First-principles data

GFN1-xTB (tight binding) run on Sn₂Si₃Ge₅ (space group R3m, No. 160) finished: C44 = 25.63 GPa, νH = 0.305, theoretical Vickers hardness (Hv, empirical model) = 4.604 GPa, polycrystalline longitudinal sound velocity = 4.880 km/s, isotropic aggregate VS = 2.584 km/s, Debye temperature ΘD from the average sound velocity = 294.4 K
PET-MAD-S 1.6 (machine-learned potential) run on CaScTaAu₂ (space group I4̄m2, No. 119) finished: C44 = 29.20 GPa, νH = 0.375, polycrystalline longitudinal sound velocity = 3.570 km/s, isotropic aggregate VS = 1.595 km/s, Debye temperature ΘD from the average sound velocity = 189.0 K
PBEsol run on TiRh2NiB (space group P4/mmm) finished: C44 = -13.37 GPa, largest single-site spin moment (m_max) = 0.398 Bohr magnetons, direction-averaged ωp = 3.078 eV, basal-plane Drude plasma energy ħω_p = 3.182 eV, free-carrier plasma energy in the c direction = 2.861 eV, ⟨ρλ⟩ (orientational average) = 10.05 10⁻¹⁶ Ω m²
PET-OMAD-S (machine-learned potential) run on NbMoRuC (space group P-6m2) finished: C44 = 73.99 GPa, νH = 0.323, polycrystalline longitudinal sound velocity = 6.478 km/s, isotropic aggregate VS = 3.313 km/s, Debye temperature ΘD from the average sound velocity = 469.5 K